1. gas-phase dissociation MeSO3H⁺ → CH2SO2OH + H⁺, parent molecule: methanesulfonic acid: ωB97M-V//ωB97X-D3(BJ) (remark: not checked against measurements) dissociation energy D_0 7.06 eV